Computed values

At the SCAN+rVV10 level, MgPtPdSn (space group F-43m) shows an electronic DOS in a window of about ±0.2 eV centered on the Fermi energy of 0.335 states/eV per atom and an average electron speed at the Fermi level of 9.895 10⁵ m/s.

At the r2SCAN meta-GGA level, Rb4H2O2BrCl (space group Pm) shows a ρ_calc of 3.220 g/cm^3, an average nearest-neighbour interatomic distance of 2.129 angstrom, a lattice parameter a of 6.813 angstrom, a unit-cell parameter b of 4.460 angstrom, a lattice parameter c of 8.771 angstrom and a cell angle beta (conventional cell) of 108.1 deg.

At the evGW0@r2SCAN level, Na₂TlPS₄ (space group I4̄2m, no. 121) shows a calculated minimum direct band gap of 4.525 eV.

At the DFT-LDA level, MnSe₂ (manganese diselenide) (space group P6₃/mmc, no. 194) (remark: not the ground state) shows a net magnetic moment μ of 0.76 μB/atom. Measurements on MnSe2 (P-3m1) find a saturation moment per atom of 1.3 μB (monolayer, film, approximate, MBE-grown on GaSe-seeded GaAs).

At the r2SCAN meta-GGA level, VB2 (space group R-3m) (on the lattice of CrB2) shows an electronic DOS in a window of about ±0.2 eV centered on the Fermi energy of 0.157 states/eV per atom.

At the N12-SX level, Hg₃PbS₄ (space group P4̄3m, no. 215) shows a hole conductivity effective mass (directional harmonic mean) of 1.374 m₀.

According to r2SCAN meta-GGA, AgHg₂AlSe₃S (space group Cm, no. 8) has an average nearest-neighbor distance at the 4-coordinate Al site of 2.369 angstrom.

According to MACE-MPA-0+D3(BJ) (machine-learned potential), Mg₂Al₂S₃Te₂ (space group P3̄m1, no. 164) has a lowest ω_opt(Γ) (< 0 if imaginary) of 31.84 1/cm.

At the HSE06 hybrid DFT level, Ca₂Rh₂Hg (space group Immm, no. 71) (remark: without LO-TO splitting) shows a highest phonon wavenumber at q = 0 (without LO–TO splitting) of 212 1/cm.

At the HSE06 hybrid DFT level, MgSn5 (space group P-62m) (remark: without LO-TO splitting) shows a highest phonon wavenumber at q = 0 (without LO–TO splitting) of 147 1/cm.

According to r2SCAN meta-GGA, V5MoNi2 (space group P-4m2) has a polycrystalline longitudinal sound velocity of 6.879 km s⁻¹, a transverse wave speed cT in a polycrystalline solid of 3.680 km s⁻¹ and an elastic Debye temperature θD of 523.1 K.

At the r2SCAN meta-GGA level, Hf2ScN (space group P63/mmc) (remark: without LO-TO splitting) shows a highest phonon wavenumber at q = 0 (without LO–TO splitting) of 477 1/cm.

According to MACE-MPA-0 (machine-learned potential), A15 V3Au (space group Pm-3n) (on the lattice of V3Ga) (remark: without LO-TO splitting) has a highest phonon wavenumber at q = 0 (without LO–TO splitting) of 258 1/cm.

According to r2SCAN meta-GGA, Ni₅Tl (space group Cmmm, no. 65) has a formation enthalpy of 0.20 eV/atom.

At the WC level, Z-phase NbCrN ([100], [001] shear strain component = +4.5%) shows an electronic DOS in a window of about ±0.2 eV centered on the Fermi energy of 0.386 states/eV per atom.

At the r2SCAN meta-GGA level, MgCdHg3Te5 (space group R3m) (remark: without LO-TO splitting) shows a highest phonon wavenumber at q = 0 (without LO–TO splitting) of 255 1/cm.